Computed values

1T-HfS2 (P-3m1), interstitial Ar | DD-RSH-CAM (remark: this charge state isn't settled) | distance from the Ar atom to its nearest neighbour, S (charge +2): 2.67 Å | distance from the Ar atom to its nearest neighbour, S (charge 0): 2.81 Å